Calculated properties

We ran r²SCAN on the (10-14) surface of NiAl2SiO6 (R3) (remark: may be polar) and found that its E$_{surf}$ is 1.77 J/m2. We ran r²SCAN on the (0001) surface of Si2O3F2 (P6mm) and found that its E$_{surf}$ is 0.08 J/m2.